First-principles data

Tc3Ni7 (C2/m) by DFT (r2SCAN) => shear modulus of elasticity 100 GPa, E 261 GPa